First-principles data

HfCp(NMe2)3 adsorbed on TiN(111), with a full layer of O in the places of the next N, coverage 0.68 per nm², intact
functional: rev-vdW-DF2
remark: an idealized termination; a bond of the surface opens
shortest bond from adsorbate N to surface Ti: 2.06 Å